DFT results

amorphous InGaZnO4 surface with 6.9 OH groups per nm², band of the bend of OH bonded to Ga and In (one mode per cell) at the reacting site before the step O-HfCl3* + H2O → O-HfCl2(OH)* + HCl (earlier: HfCl4 binds at O-H and loses Cl as HCl), 1.2 nm² cell by rev-vdW-DF2 (remark: not checked against measurements; one small patch, and a learned potential made the glass; other bonds also changed, which the equation doesn't show) → absolute IR intensity A per cell (E-field perpendicular to the surface) 6.8 km/mol
α-cristobalite SiO2(101) with 4.9 single silanols per nm², band of the torsion of OH bonded to Si (one mode per cell) at the reacting site before the step Hf-O-H* + GaMe3 → Hf-O-GaMe2* + CH4 (earlier: HfCl4 binds at O-H and loses Cl as HCl, then H2O replaces the grafted group's Cl with OH, releasing HCl (three times)), 1.6 nm² cell by PBEsol (remark: not checked against measurements; rough, from few k-points) → IR intensity per cell summed over both in-plane directions 77 km/mol
(-111) facet of monoclinic HfO2 hydroxylated to 2.3 terminal and 2.3 bridging OH sites per nm², band of the rock of CH2 bonded to C and Ga (3 modes per cell) at the reacting site after the step O-H* + GaEt3 → O-GaEt2* + C2H6, 1.3 nm² cell by rev-vdW-DF2 (remark: not checked against measurements; the product may have lower forms) → absolute IR intensity A per cell (E-field perpendicular to the surface) 130 km/mol
bare Rh(111), band of the antisymmetric Rh-O stretch of O bonded to C and three Rh (mixed with the skeletal bend at Rh bonded to O and 9 Rh; 2 modes per cell) at the reacting site before the step OMe* → O* + CH3* (earlier: OMe is adsorbed alone), 1.0 nm² cell by PBEsol (remark: not checked against measurements) → absolute IR intensity A per cell (E-field perpendicular to the surface) 0.0 km/mol
Si(110) covered with hydrogen except at the reacting site, band of the Si-H stretch of SiH bonded to three Si (2 modes per cell) at the reacting site after the step Ga(CH3)3(g) → Ga(CH3)2* + CH3* (at two bonded surface atoms (bare Si and bare Si)), 1.3 nm² cell by PBEsol (remark: not checked against measurements; the product may have lower forms; rough, from few k-points) → IR intensity per cell summed over both in-plane directions 260 km/mol
β-Si3N4(0001) with 6.0 NH2 and 6.0 NH per nm², band of the symmetric C-H stretch of CH3 bonded to C (one mode per cell) at the reacting site after the step N-Hf(NH2)(NEtMe)2* + NH3 → N-Hf(NH2)2(NEtMe)* + HNEtMe (earlier: Hf(NEtMe)4 binds at N-H and loses NEtMe as HNEtMe, then NH3 replaces the grafted group's NEtMe with NH2, releasing HNEtMe), 1.5 nm² cell by r²SCAN+rVV10 (remark: not checked against measurements; the product may have lower forms) → absolute IR intensity A per cell (E-field perpendicular to the surface) 0.5 km/mol
iridium(111) carrying a quarter monolayer of oxygen in fcc hollows, (2×2), band of the skeletal bend at C bonded to three C and Ru (the 2nd highest in wavenumber of 4 such; one mode per cell) at the reacting site after the step Ru(EtCp)2 → C14H17Ru* + H* (Ru(EtCp)2 dissociates at a C-H bond of an ethyl's CH3), 1.0 nm² cell by rev-vdW-DF2 (remark: not checked against measurements; the product may have lower forms) → absolute IR intensity A per cell (E-field perpendicular to the surface) 0.0 km/mol
pristine Ru(0001) slab, band of the rock of CH3 bonded to Ru and Si (the 2nd highest in wavenumber of 3 such; one mode per cell) at the reacting site before the step Cl* + SiMe3* → SiMe3Cl (earlier: SiMe3Cl dissociates at its bond to Cl), 1.0 nm² cell by PBEsol (remark: not checked against measurements) → absolute IR intensity A per cell (E-field perpendicular to the surface) 0.0 km/mol
bare Mo(110), band of the antisymmetric N-H stretch of NH2 bonded to two Mo (2 modes per cell) at the reacting site after the step N2H4 → NH2* + NH2* (N2H4 dissociates at its N-N bond), 1.1 nm² cell by PBEsol (remark: not checked against measurements; the product may have lower forms) → absolute IR intensity A per cell (E-field perpendicular to the surface) 1.2 km/mol
AlN(0001), with NH2 on three in four of the top Al atoms and NH3 on the rest, band of the wag of NH2 bonded to Al (mixed with the torsion of NH3 bonded to Al; torsion of NH2 bonded to Al; the 4th highest in wavenumber of 4 such; 2 modes per cell), 1.0 nm² cell by r²SCAN+rVV10 (remark: not checked against measurements; the slab has an unscreened polarization field) → absolute IR intensity A per cell (E-field perpendicular to the surface) 1.3 km/mol
amorphous Al2O3 surface with 7.2 OH groups per nm², band of the bend of OH bonded to two Al (the highest in wavenumber of 3 such; 2 modes per cell) at the reacting site before the step O-H* + HfCl4 → O-HfCl3* + HCl, 1.1 nm² cell by PBEsol (remark: not checked against measurements; one small patch, and a learned potential made the glass; other bonds also changed, which the equation doesn't show; rough, from few k-points) → IR intensity per cell summed over both in-plane directions 600 km/mol